Cd0.125Mg0.875GeAs2 (space group I-42d, no. 122), randomly mixed alloy by hybrid DFT (HSE06) -> computed band gap 1.42 eV
BaCuV2O7 (space group Pnma), (100) surface, ending in Ba over 2 O by DFT (r2SCAN) -> outer atoms move out from slab middle (Ba) -0.33 Å
α-calcium difluoride, Mg-for-Ca substitution (MgCa) by hybrid DFT (HSE06) -> transition level above valence band (0/-2) 9.27 eV, transition level below conduction band (0/-2) 0.17 eV
wurtzite gallium mononitride (space group P63mc, no. 186), defect pair of a Cd-for-Ga substitution and a Sc-for-Ga substitution (CdGa–ScGa) by DFT (r2SCAN) -> lowest energy found relative to the nearest pair (charge -1, 4.5 Å apart) 0.04 eV